We ran r²SCAN on an O atom (bonded to 2 In and 1 Ga; 3.28 Å from the defect) at interstitial H (charge -1; as a hydroxyl; nearest metals Zn at 2.3 Å, Ga at 2.3 Å, In at 2.6 Å, Ga at 2.7 Å and Ga at 3.2 Å) in amorphous-phase InGaZnO4 (remark: not checked against measurements; a learned potential made the glass; it may ionize in a larger cell; metals trap two of the electrons, and in HSE06 such forms are almost never as stable as charge +1; includes a lasting rearrangement of the glass; without the cell's charged background, about 0.2 eV higher per unit of positive charge; with the core hole its sign may differ) and found that its initial-state O 1s binding-energy shift (relative to its element's mean in the defect-free film) is -0.32 eV and its initial-state O 1s binding-energy shift (relative to the same atom without the defect) is -0.58 eV.

When H2O adsorbed on a full inhibitor layer of (dimethylamino)trimethylsilane (bound by SiMe3(NMe2) + H* → SiC3H9* + C2H7N; 3.0 per nm²) on monoclinic ZrO2(-111), hydroxylated (4.5 bridging OH per nm²) (in-plane cell area 1.33 nm²) is calculated with r2SCAN+rVV10, the change in the cell's dipole moment on adsorption (positive if its positive end points outward) is 0.08 e Å, the zero-point correction to the adsorption energy is 0.11 eV and the harmonic entropy of adsorption (250 °C, 1 bar) is -155 J/(mol K).

We ran r2SCAN+rVV10 on the reaction Ta-O + H2O → Ta-OH + H-O of one molecule with one Ta-O bond in vitreous Ta2O5 (for one 1.85 Å Ta–O bond chosen for its low-energy transition state, attacked Ta coordinated by 5 O, leaving O by 2 Ta, Ta–O–Ta angle 134°) (remark: a learned potential made the glass; other bonds change too) and found that its zero-point correction to the energy of the molecule beside the bond before it reacts (relative to the free gas and the empty glass) is 0.11 eV.

When NbS3-HP (P21/m) (r2SCAN structure, axes b < a < c) is calculated with HSE (remark: without dispersion, so weakly bound layers or chains may lie too far apart), the product ρλ of resistivity and mean free path (constant mean free path, from the conductivity's mean over directions) is 67.0 ×10⁻¹⁶ Ω m².

We ran r2SCAN+rVV10 on the reaction O-H* + AlEt3 → O-AlEt2* + C2H6 (first ligand exchange) on alpha-cristobalite SiO2 (101) surface, single silanol coverage 4.9 /nm² (in-plane supercell area 1.63 nm²) and found that its length of the new Al-O bond in the product is 1.71 Å.

We ran PBEsol ΔSCF on r2SCAN+rVV10 geometries on an F atom (no bond to the surface; accepting 3 H bonds from N) of reacted HF (split into F (with no bond to the surface) and H (on N)) on AlN(10-10) with one NH2 adsorbed at each top-layer Al site and one H at each top-layer N site (at a coverage of 1.08/nm²) (remark: not checked against measurements; other products may be lower) and found that its core-level F 1s binding-energy shift (relative to F bonded to H in gaseous HF) is -7.40 eV.

We ran optB88-vdW//rev-vdW-DF2 on the reaction Ru(C2H5)Cp(CO)2* + H* → RuCp(CO)2* + C2H6* on Ru(0001) (remark: this method puts whole depositions too far uphill) and found that its reaction energy (each species adsorbed separately) is -0.89 eV.

When an I atom (bonded to 3 Co of the surface) of reacted EtI (split into C2H5 (on Co) and I (on Co)) on clean Co(0001) (at a coverage of 1.19/nm²) is calculated with PBEsol ΔSCF on r2SCAN+rVV10 geometries (remark: its lab check passed, but had no case like this; other products may be lower), the core-level I 3d5/2 binding energy (from the Fermi level, calibrated to one measured line) is 619.69 eV.